Task: estimate the N12-SX result for a V_{Zr}× center in a sheet of Hf2S4Se2Zr (36 atoms/cell) (remark: doubtful).
Answer: ionization energy 6.74 eV